According to MACE-MPA-0 (machine-learned potential), beta-copper monochloride has an incompressibility of 37 GPa. When CuCl (zincblende, F-43m) is measured, the bulk modulus is 39.33 GPa (single crystal, adiabatic, ultrasonic pulse).

At the PET-OMat-S (machine-learned potential) level, RhZn (space group Pm-3m) shows an incompressibility of 166 GPa.

According to DFT-LDA, TaSi (space group Cmmm) has an incompressibility of 199 GPa.

At the SevenNet-0 (machine-learned potential) level, TaBiSn2O6 (space group R-3) shows an incompressibility of 74 GPa.

At the DFT (PBE) level, AlTa (space group R-3m) shows an incompressibility of 150 GPa.

At the DFT (PBEsol) level, Ca3NSb (space group Pm-3m) (on the lattice of Ca3NBi) shows an incompressibility of 56 GPa.

According to r2SCAN meta-GGA, Ga2PSb (space group P-4m2) has an incompressibility of 68 GPa.

At the DFT (PBE) level, In2GdLu (space group Fm-3m) shows an incompressibility of 54 GPa.

According to EAM (force field), Al12MoTaTi2 (space group P4/mmm) (remark: doubtful: it relaxed to a cell whose proportions differ from the given one's by over 8%) has an incompressibility of 65 GPa.

At the PBE+D3(BJ) level, cadmoselite (cadmium(II) selenide) shows an incompressibility of 50 GPa. As measured, it has a bulk modulus of 53.2 GPa (ultrasonics).

At the CHGNet 0.3.0 (machine-learned potential) level, VN (space group Fm-3m) shows an incompressibility of 220 GPa. In experiments on VN (B1, Fm-3m), the bulk modulus is 268 GPa (film on MgO substrate).

According to PET-MAD-S 1.6 (machine-learned potential), InGaBi2 (space group R-3m) has an incompressibility of 45 GPa.

According to PET-OMat-S (machine-learned potential), AlIn2As3 (space group P3m1) (on the lattice of In2AlSb3) has an incompressibility of 16 GPa.

According to SevenNet-l3i5 (machine-learned potential), ZrTiBa2O6 (space group P4/mmm) (on the lattice of Ba2HfZrO6) has an incompressibility of 125 GPa.

According to DFT (PBE), AlGaN2 (space group P3m1) has an incompressibility of 183 GPa.

According to DFT (PBE), InScYN3 (space group Imm2) has an incompressibility of 167 GPa.